Computed values

Task: estimate the r2SCAN meta-GGA result for orthorhombic La-Rh-Al compound La2RhAl (#38).
Answer: CIELAB lightness 83, a* value -1, CIELAB b* (+ yellow, − blue) 7 and colour coordinate C* (CIELAB) 7

Task: estimate the r2SCAN meta-GGA result for rhombohedral yttrium hafnium zirconium nitride YHfZr2N4 (#160).
Answer: imaginary part of the interband dielectric function at 0.5 eV 14, imaginary part of the interband dielectric function at 0.75 eV 47, imaginary part of the interband dielectric function at 1 eV 14, imaginary part of the interband dielectric function at 1.25 eV 6.5, imaginary part of the interband dielectric function at 1.5 eV 3.5 and imaginary part of the interband dielectric function at 2 eV 1.2

Q: What does r²SCAN+rVV10 give for O'-form P2O5?
A: The calculated direct-gap volume deformation potential aV is -2.78 eV and the inverse volume compressibility is 38.2 GPa.
In the lab, P2O5 (amorphous) shows a bulk modulus of 24.8 GPa (293 K).

Q: What does r2SCAN meta-GGA give for Zr6Os7Ga16 (Fm-3m)?
A: The first-neighbor distance r(Os–Ga) is 2.53 Å and the first-neighbor distance r(Zr–Ga) is 2.82 Å.